First-principles data

rhombohedral titanium niobium phosphate in R3c, No. 161; r²SCAN; average ħω_LO 95 meV
K2NaTlF6 in Fm-3m, electrons; r²SCAN with spin–orbit coupling; maximum power factor divided by relaxation time at room temperature 3.5 ×10¹⁰ W/(m K² s); maximum power factor divided by relaxation time at 600 K 9.3 ×10¹⁰ W/(m K² s); maximum power factor divided by relaxation time at 900 K 16 ×10¹⁰ W/(m K² s)
orthorhombic lithium trisilicate in Pbcm, No. 57, 600 K; r²SCAN; lattice thermal conductivity (kL) 2.7 W m⁻¹ K⁻¹; isotopically pure lattice thermal conductivity 2.8 W m⁻¹ K⁻¹; phonon thermal conductivity κph in grains of size 100 nm 2.6 W m⁻¹ K⁻¹; lattice thermal diffusivity 0.92 mm²/s; volumetric specific heat at constant volume 2.96 MJ/(m³ K); mode-heat-capacity-weighted average anharmonic linewidth as a percentage of frequency 4.9
orthorhombic potassium yttrium diphosphate in Cmcm, No. 63, p-type carriers; r²SCAN with spin–orbit coupling; Seebeck coefficient S at room temperature and doping concentration 1e+18 cm⁻³ 680 uV/K; Seebeck coefficient S at room temperature and doping concentration 1e+19 cm⁻³ 482 uV/K; Seebeck coefficient S at room temperature and doping concentration 1e+20 cm⁻³ 291 uV/K; Seebeck coefficient S at room temperature and doping concentration 1e+21 cm⁻³ 142 uV/K
monoclinic NiSn(PO4)2 in P21/m, No. 11; r²SCAN+U; upper limit of the phonon spectrum 1283 cm^-1; frequency of the highest longitudinal optical (LO) mode at the Γ point 1280 cm^-1; average phonon frequency ⟨ω⟩ 493 cm^-1; first-moment Debye temperature 945 K; max. phononic bandgap width 164 cm^-1; zero-point vibrational energy 91.7 meV per atom
monoclinic KNdGeS4 in P21, No. 4; r²SCAN (remark: signs depend on the cell's orientation); SHG coefficient d22 7.80 pm/V; SHG coefficient d16 -2.46 pm/V; SHG coefficient d23 -2.23 pm/V; SHG coefficient d14 0.38 pm/V
monoclinic Cu3POSe3 in Cm, No. 8; HSE06 with spin–orbit coupling; intrinsic Seebeck coefficient at 600 K -419 uV/K; intrinsic Seebeck coefficient at 900 K -259 uV/K
ReO3-type aluminium trifluoride, p-type carriers; HSE06 with spin–orbit coupling; maximum power factor divided by relaxation time at room temperature 41 ×10¹⁰ W/(m K² s); maximum power factor divided by relaxation time at 600 K 65 ×10¹⁰ W/(m K² s); maximum power factor divided by relaxation time at 900 K 80 ×10¹⁰ W/(m K² s)
orthorhombic YAsS3 in Ama2, No. 40, 300 K; r²SCAN+rVV10; median heat-carrier MFP 10 nm; thermal-conductivity-weighted median phonon group velocity 1.9 km s⁻¹; median phonon lifetime (heat-carrying modes) 5.6 ps
cubic La3In5O12 in Ia-3d, No. 230; r²SCAN; vib. free energy (50 K) 55 meV per atom; vib. free energy (100 K) 53 meV per atom; vib. free energy (200 K) 41 meV per atom; vib. free energy (298 K) 21 meV per atom; vib. free energy (600 K) -80 meV per atom; vib. free energy (1000 K) -270 meV per atom
trigonal LaGeSbO6 in P312, No. 149; r²SCAN; root-mean-square displacement of La along one axis at 298 K 0.078 Å; root-mean-square displacement of Ge along one axis at 298 K 0.064 Å; root-mean-square displacement of Sb along one axis at 298 K 0.061 Å; root-mean-square displacement of O along one axis at 298 K 0.083 Å
monoclinic ScGaO3 in C2/c, No. 15; r²SCAN; temperature derivative of the energy gap at room temperature -0.82 meV/K; band gap ZPR -555 meV; vibrational correction to the energy gap at room temperature including zero-point motion -679 meV; thermal shift of the energy gap on going from 0 to 300 K -124 meV; average high-frequency dielectric constant ε∞ 3.90